[DFT-PBE] Ba2Bi2O5 (#14), (001) biaxial strain, ε = +2.4%: mean electron effective mass = 0.62 m_e
[MACE-MPA-0 (machine-learned potential)] ordered In0.5Ga0.5Se0.5Te0.5 (#46) (remark: without LO-TO splitting): highest zone-center phonon frequency = 238 cm-1
[DFT-PBE] ordered Hf0.5Ti0.5Si (#166) (remark: doubtful): density of states within about 0.2 eV of the Fermi level = 0.212 states/eV per atom
[DFT-PBEsol] GaZn2 (#139): density = 7.276 g/cm³, mean distance to the nearest neighbour = 2.719 Å, lattice constant a = 2.776 Å, mean distance from the Zn site to its 12 nearest neighbours = 2.768 Å
[PET-OMat-S (machine-learned potential)] TaSi5C6 (P3m1), -0.8% biaxial strain in the (11-20) plane: volume = 11.0 Å³/atom
[rev-vdW-DF2] Al2Ga3N3P2 (#160): density = 4.121 g/cm³, mean distance to the nearest neighbour = 2.013 Å, lattice constant a = 3.454 Å, lattice constant c = 42.96 Å, mean distance from the P site to its first shell of neighbours = 2.256 Å
[DFT (LDA)] BiTeBr (Pnma): hole mass (harmonic mean over directions) = 1.798 m_e
[DFT-PBEsol] alpha-Sn2P2O7 (#14): calculated smallest direct gap = 3.253 eV
[DFT (LDA)] PdNiSi2 (Pmm2) (remark: doubtful: it includes the strain energy of another functional's geometry): formation energy = -0.53 eV/atom
[DFT-r2SCAN] ordered Si0.5Ge0.125Sn0.375 (#8), under uniaxial strain of +2% in the [100] direction, other dimensions fixed: calculated band gap = 0.00 eV
[PET-OMat-S (machine-learned potential)] ZrNb2N3 (Immm), -1.2% biaxial strain in the (100) plane: volume = 11.3 Å³/atom
[DFT-PBEsol] LiAlPI (#160) (remark: doubtful): density of states within about 0.2 eV of the Fermi level = 0.207 states/eV per atom
[PBE+D3] LiCuS (#194), (0001)-plane biaxial strain: +3%, cell clamped out of plane: mean electron effective mass = 0.14 m_e
[WC] KAlRu2O6 (#44), (001) biaxial strain, ε = -0.5%: calculated band gap = 0.00 eV
[RPBE] Ag2CuBi (#156): density of states within about 0.2 eV of the Fermi level = 0.377 states/eV per atom
[PBE+D4] ordered Mg0.75Zn0.25S (#187): volume = 20.4 Å³/atom
[B3LYP] ordered Sn0.2Si0.3Ge0.5 (#119), -1.6% uniaxial strain parallel to [110]: calculated smallest direct gap = 1.087 eV
[r2SCAN+D3(BJ)] Pt3TeSe5 (#156), (0001)-plane biaxial strain: +2.4%, cell clamped out of plane: calculated band gap = 0.00 eV
[PET-MAD-S 1.6 (machine-learned potential)] TiP (Fm-3m): bulk modulus = 126 GPa
[PBE+D3(BJ)] HfZrNbS6 (P3m1): density of states within about 0.2 eV of the Fermi level = 0.298 states/eV per atom
[CHGNet 0.3.0 (machine-learned potential)] CuAlCr4S8 (#216), (001) biaxial strain, ε = -1.5%: energy relative to the unstrained cell = 1.741 meV/atom, mean in-plane stress, positive in tension = -1.100 GPa
[rev-vdW-DF2] ZnSn3O4 (#99): hole mass (harmonic mean over directions) = 0.913 m_e
[MEAM (force field)] NiCu4 (#12), (100) biaxial strain, ε = +1%: volume = 11.7 Å³/atom
[DFT-PBEsol] WIrCoAl (P4mm), on the lattice of TiIrCoAl: net magnetic moment = 0.37 μB/atom